Q: What does dielectric-dependent r2SCAN hybrid on r2SCAN geometries give for Rh substituting for Si at the 90° Shockley partial in silicon (Fd-3m, cubic) (Burgers vector 1/6⟨112⟩, line along ⟨110⟩, glide plane (111), core structure: glide set, with the single-period reconstruction, one defect per 15.4 Å of line) (remark: the same calculation in r2SCAN missed its lab check)?
A: The segregation energy from the bulk (charge state +1) to the dislocation core (charge state -1), Fermi level at mid-gap, sign chosen so that positive means attraction is 1.39 eV.

Task: estimate the HSE06 on r2SCAN geometries result for Sn_Si at the C-core Lomer edge dislocation in silicon carbide (F-43m, cubic) (Burgers vector 1/2⟨110⟩, line along ⟨110⟩, glide plane (001), core structure: 5/7 ring, one defect per 12.3 Å of line) (remark: the same calculation in r2SCAN missed its lab check in Si; the crystal between the cell's cores is strongly sheared).
Answer: binding energy to the dislocation (positive = attractive) at a Fermi level 0.34 eV above the VBM 1.96 eV and binding energy to the dislocation (positive = attractive) at a Fermi level 2.18 eV above the VBM 1.96 eV

Q: What does dielectric-dependent r2SCAN hybrid on r2SCAN geometries give for Si_P at the In-core Lomer edge dislocation in indium phosphide (F-43m, cubic) (Burgers vector 1/2⟨110⟩, line along ⟨110⟩, glide plane (001), core structure: 5/7 ring, one defect per 16.7 Å of line) (remark: the same calculation in r2SCAN missed its lab check in Si; the core shifts or is rebuilt, so it depends on the defects' spacing; includes the potential of a charged line, which depends on the cell; the crystal between the cell's cores is strongly sheared)?
A: The segregation energy from the bulk (charge state -1) to the dislocation core (charge state +1), Fermi level at mid-gap, sign chosen so that positive means attraction is 0.56 eV.